With BEEF-vdW, we obtain for the MgHfZn(100) surface [P4/nmm, No. 129] (9.6-Å-thick slab) an average DOS within approximately ±0.2 eV of the Fermi level of 0.693 states/eV per atom.

Calculations on the Y6C2PS3(010) surface [C2/m, No. 12] (11.3-Å-thick slab) with DFT (r2SCAN) yield an average DOS within approximately ±0.2 eV of the Fermi level of 0.431 states/eV per atom.

Calculations on Sc3SiN [P4/mbm, No. 127] with DFT (LDA) yield an average DOS within approximately ±0.2 eV of the Fermi level of 0.869 states/eV per atom.

Calculations on the (110) surface of Ti4Ta4W3 [C2/m] (13.4 Å film) with DFT-PBEsol yield an average DOS within approximately ±0.2 eV of the Fermi level of 1.244 states/eV per atom.

With vdW-DF-cx, we obtain for the K3Sb2(110) surface [C2/c, No. 15] (12.9-Å-thick slab) an average DOS within approximately ±0.2 eV of the Fermi level of 0.718 states/eV per atom.

Calculations on the RuIr3Co(001) surface [C2/m, No. 12] (10.1-Å-thick slab) with vdW-DF2 yield an average DOS within approximately ±0.2 eV of the Fermi level of 1.238 states/eV per atom, a spin polarisation in the vicinity of the Fermi level of -0.72 % and a highest spin moment of any atom of 1.346 Bohr magnetons.

Calculations on a (10-11) film of Ni2AuIn4 (about 7 Å thick (on the ordered crystal's own axes), with Bi for the outermost In) with WC yield an average DOS within approximately ±0.2 eV of the Fermi level of 0.585 states/eV per atom.

Calculations on the Ca2RuZn6(0001) surface [P-3m1, No. 164] (5.8-Å-thick slab) with DFT (LDA) yield an average DOS within approximately ±0.2 eV of the Fermi level of 0.585 states/eV per atom.

Calculations on the MnCo3(11-20) surface [P-6m2, No. 187] (7.3-Å-thick slab) with DFT (r2SCAN) yield an average DOS within approximately ±0.2 eV of the Fermi level of 0.734 states/eV per atom, a spin polarisation in the vicinity of the Fermi level of -55.69 % and a highest spin moment of any atom of 4.125 Bohr magnetons.

With DFT (r2SCAN), we obtain for the Au2Cu(001) surface [Pnma, No. 62] (8.3-Å-thick slab) an average DOS within approximately ±0.2 eV of the Fermi level of 0.323 states/eV per atom.

Calculations on the Au2In6Sn(10-10) surface [P-3m1, No. 164] (4.0-Å-thick slab) with hybrid DFT (HSE06) (remark: doubtful) yield an average DOS within approximately ±0.2 eV of the Fermi level of 0.445 states/eV per atom.

With hybrid DFT (HSE06), we obtain for the Hf2CoSi2(010) surface [C2/m, No. 12] (7.7-Å-thick slab) an average DOS within approximately ±0.2 eV of the Fermi level of 0.430 states/eV per atom.

With hybrid DFT (HSE06), we obtain for SrCaPtAu [F-43m, No. 216] an average DOS within approximately ±0.2 eV of the Fermi level of 0.389 states/eV per atom and a Fermi-surface average of vF of 8.073 10⁵ m/s.

With DFT (LDA), we obtain for NiBiTe [P3m1] an average DOS within approximately ±0.2 eV of the Fermi level of 0.424 states/eV per atom and a Fermi-surface average of vF of 7.177 10⁵ m/s.

Calculations on the Co2Si-type Pd2Sn(010) surface (6.5-Å-thick slab) with DFT (r2SCAN) (remark: doubtful) yield an average DOS within approximately ±0.2 eV of the Fermi level of 0.579 states/eV per atom.

Calculations on a film, in (100) orientation, of Au2Cu8Si (thickness: approx. 13 Å, indexing: ordered cell, substitution: Li for outermost Au) with WC yield an average DOS within approximately ±0.2 eV of the Fermi level of 0.313 states/eV per atom.

With mTASK, we obtain for the (110) surface of BaSrIn [F-43m] (14.4 Å film) (remark: doubtful: the run may have ended in a false, metastable or unconverged electronic or spin state) an average DOS within approximately ±0.2 eV of the Fermi level of 1.463 states/eV per atom.

With r²SCAN+SOC, we obtain for the (001) surface of In3Se2S2 [C2/m] (6.6 Å film) an average DOS within approximately ±0.2 eV of the Fermi level of 0.257 states/eV per atom.

Calculations on a (001) film of CoSe2 (about 10 Å thick) with DFT-PBEsol yield an average DOS within approximately ±0.2 eV of the Fermi level of 0.767 states/eV per atom.

Calculations on the Ti2RuCoSi2(100) surface [Pmn2_1, No. 31] (5.7-Å-thick slab) with DFT (r2SCAN) yield an average DOS within approximately ±0.2 eV of the Fermi level of 0.457 states/eV per atom.

Calculations on a film, in (10-10) orientation, of La2PdAl6 (thickness: approx. 10 Å, indexing: ordered cell, substitution: In for outermost Al) with MS0 yield an average DOS within approximately ±0.2 eV of the Fermi level of 0.426 states/eV per atom.

With hybrid DFT (HSE06), we obtain for a film, in (100) orientation, of Ti5Sn (about 8 Å thick, with niobium in place of the outermost titanium) an average DOS within approximately ±0.2 eV of the Fermi level of 0.948 states/eV per atom.

Calculations on a (101) film of IrAuSn4 (about 11 Å thick ({111} on the underlying cubic axes), with Ge for the outermost Sn) with hybrid DFT (HSE06) yield an average DOS within approximately ±0.2 eV of the Fermi level of 0.323 states/eV per atom.

With optB88-vdW, we obtain for the MgLaRhGe2(100) surface [I-4m2, No. 119] (6.2-Å-thick slab) an average DOS within approximately ±0.2 eV of the Fermi level of 0.732 states/eV per atom.